We ran HSE06 on Ca₄N₄Sn in P1̄ and found that its formation energy is -0.70 eV atom⁻¹.